Simulation summary

1. AlRuO₄ (#14): r2SCAN mean Bader basin volume (Al) 3.2 Å³, mean Bader basin volume (Ru) 9.6 Å³, mean Bader basin volume (O) 11.5 Å³
2. Sc₂CoNi (#38): r2SCAN mean Bader basin volume (Sc) 11.7 Å³, mean Bader basin volume (Co) 21.7 Å³, mean Bader basin volume (Ni) 21.1 Å³
3. Ba₁₀Sr₆Ca (#162): r2SCAN mean Bader basin volume (Ba) 59.3 Å³, mean Bader basin volume (Sr) 65.9 Å³, mean Bader basin volume (Ca) 83.8 Å³
4. calcium zirconate (#140): r2SCAN mean Bader basin volume (Ca) 12.8 Å³, mean Bader basin volume (Zr) 9.7 Å³, mean Bader basin volume (O) 14.5 Å³
5. C₁₁H₁₆N₂O₂S (#2): r²SCAN+rVV10 mean Bader basin volume (C) 9.5 Å³, mean Bader basin volume (H) 6.2 Å³, mean Bader basin volume (O) 18.5 Å³, mean Bader basin volume (N) 11.1 Å³, mean Bader basin volume (S) 5.7 Å³
6. Zr₆IrSn₂ (#189): r2SCAN mean Bader basin volume (Zr) 18.0 Å³, mean Bader basin volume (Ir) 29.0 Å³, mean Bader basin volume (Sn) 30.7 Å³
7. TaPdAu (#44): r2SCAN mean Bader basin volume (Ta) 13.8 Å³, mean Bader basin volume (Pd) 16.4 Å³, mean Bader basin volume (Au) 18.6 Å³
8. Nowotny–Juza lithium zinc phosphide: r2SCAN mean Bader basin volume (Li) 3.3 Å³, mean Bader basin volume (Zn) 15.2 Å³, mean Bader basin volume (P) 27.9 Å³